Calculated properties

Crystal & Space group & Case & Method & Remark & Substitutional energy [eV] \\
\hline
Mg2MnCl6 & - & S_Cl (next to 1 Mg and 2 Mn) in a sheet, 1 in 18 & DFT-HSE06 & doubtful: it includes the strain energy of another functional's geometry & 2.7 \\
Mo2V2S3Se5 & P3m1, trigonal & Fe_V (next to 6 Se), 1 in 6 & N12 & doubtful: it includes the strain energy of another functional's geometry & 0.4 \\